{"compound": "SiSTe", "space_group": "P-1", "system": "antimony dopant on a silicon site, 1 in 12", "method": "r²SCAN+D3(BJ)", "remark": "doubtful", "net magnetic moment of the simulation cell (spin only) [μ_B]": 0.996}
{"compound": "Li2CaZrAs4", "space_group": "P4mm", "method": "r2SCAN", "average DOS within approximately ±0.4 eV of the Fermi level [states/eV per atom]": 0.255}
{"compound": "Sb3AsSe6", "space_group": "P21/m", "method": "rVV10", "ΔH_f [eV per atom]": -0.18}
{"compound": "TiRh2Al3", "space_group": "P4/mmm", "method": "r2SCAN", "average volume per atom [Å³/atom]": 14.2}
{"compound": "Ti6CuNi", "space_group": "P4/mmm", "method": "r²SCAN+rVV10", "average volume per atom [Å³/atom]": 15.3}
{"compound": "BaSi2", "space_group": "P4332", "system": "Bi substituting for Si, 1 in 32", "method": "HSE06", "net magnetic moment of the simulation cell (spin only) [μ_B]": 1, "maximum spin magnetic moment on a single atom [μ_B]": 0.073}
{"compound": "CaY4Rh5", "space_group": "P4/mmm", "system": "(110) surface, 4.8 Å film", "method": "r2SCAN", "work function φ [eV]": 3.30}
{"compound": "InNiO3", "space_group": "R3c", "method": "HSE06", "remark": "doubtful", "computed largest energy gap near the Fermi level [eV]": 0.523, "computed HOMO-LUMO gap [eV]": 0.000}